First-principles data

Within B2GP-PLYP-D3(BJ)//ωB97X-D3(BJ), the gas-phase ion-pair formation e⁻ + SnH3(vinyl) → SnH2(vinyl)⁺ + H⁻ + e⁻ (remark: not checked against measurements) is found to have a minimum energy thermochemically required for the reaction at 0 K of 9.54 eV.
Within HSE06 (partly with r²SCAN force constants) + T-matrix, a Hf$_{\mathrm{In}}$ center in GaInO$_{4}$Zn (R3m, no. 160) (ordered structure, +1 charge state) (remark: not checked against measurements; the defect's scattering is probably a little low; a weak resonance can come from the cell's size; the real, disordered material conducts heat much less well) is found to have a ν$_{res}$ for phonon scattering of 1.6 THz.
Within r²SCAN on r²SCAN+rVV10 geometries, a Si atom (in Cl3Si; bonded to 3 Cl, and to Al of the surface) of reacted SiCl4 (split into Cl3Si (on Al) and Cl (on Al)) on clean Al(111) surface (θ = 0.91 nm⁻²) (remark: other products may be lower) is found to have a ground-state Bader charge of Si of 1.50 e, a q$_{Bader}$(Si) with the core hole (hole charge included) of 1.09 e and a Bader electrons gained by the adsorbate upon core-hole creation (overestimates the charge transfer) of 0.66.
An isolated 0.74 nm thick (111) slab of AlNi (Pm$\bar{3}$m, no. 221) (9-atomic-layer slab, Al termination on both surfaces, ordered Cl overlayer adsorbed on the upper one at a coverage of 7.1 atoms/nm², 300 K, current ∥ [1$\bar{2}$1]) was studied in r²SCAN (remark: not checked against measurements), where its width-normalized ballistic conductance at ΔE$_{F}$ = -0.2 eV equals 7.59 G₀/nm, its width-normalized ballistic conductance at ΔE$_{F}$ = -0.1 eV equals 8.00 G₀/nm, its width-normalized ballistic conductance at ΔE$_{F}$ = +0.1 eV equals 9.85 G₀/nm and its width-normalized ballistic conductance at ΔE$_{F}$ = +0.2 eV equals 10.5 G₀/nm.